Simulation summary

Formula	Symmetry	Case	Method	Remark	Result
La2PdSi3	Fmmm	neutral Si-on-Pd antisite, 24-atom cell, from the pure elements	TM	doubtful: it includes the strain energy of another functional's geometry	formation energy E$_{f}$ 0.85 eV
SrYPt$_{2}$P$_{2}$	#164	As substituting for P, substituted fraction x = 1/8	DFT (r2SCAN)	-	cell length a 4.133 Å; c lattice constant 8.392 Å; mean dopant–neighbour distance over the 3 closest atoms 2.481 Å; change in average atomic volume 0.961 %
Fe$_{4}$Ir(110) slab	#87	13.7 Å slab	DFT (PBEsol)	-	avg. NN distance r$_{NN}$ 2.435 Å; height difference between the highest and lowest nuclei in the film 12.75 Å; min. internuclear distance 2.379 Å
TiCoPtCu	#47	-	r²SCAN-L	-	DOS within ~0.4 eV of E$_{F}$ 0.437 states/eV per atom